{"formula": "monoclinic cesium copper arsenide CsCuAs", "sg": "#12", "xc": "PBEsol", "lowest optical phonon frequency at Γ (imaginary shown as negative) [1/cm]": 33.52}
{"formula": "Zr6C2N", "case": "(101) film, about 10 Å thick ({301} on the underlying tetragonal axes), with Ge for the outermost C", "xc": "HSE12s", "remark": "doubtful: this k-mesh is coarse for a metal", "work function Φ [eV]": 4.82}
{"formula": "orthorhombic Cd3SeTe2", "sg": "#21", "case": "As_Te (site 2 of 3), 25% As substitution", "xc": "PBEsol", "calculated maximum gap around the Fermi energy [eV]": 0.302, "calculated occupied-unoccupied gap [eV]": 0.000}
{"formula": "tetragonal lanthanum palladium gallium nitride LaPdGaN", "sg": "#129", "case": "neutral V_Ga, 32-atom supercell, referenced to the pure elements", "xc": "rev-vdW-DF2", "remark": "doubtful: it includes the strain energy of another functional's geometry", "formation energy [eV]": 1.96}